First-principles data

DFT-LDA predicts that fluorite-type BaF2(1 1 1) surface (thickness t = 14.5 Å) (remark: doubtful: it includes the strain energy of another functional's geometry) has a surface energy of 0.4 J/m2. In experiments on the (111) surface of BaF2 (Fm-3m), the surface energy is 0.28 J/m² ((111) face, cleavage).